compound	space group	case	functional	remark	highest thermodynamically stable charge state [e]	lowest stable charge state [e]
cubic ordered Ga0.25Al0.75P	No. 215	substitutional S on the P site, alloy with an ordered atomic arrangement	HSE06	a further charge may be stable; this method missed its lab check	1	0.00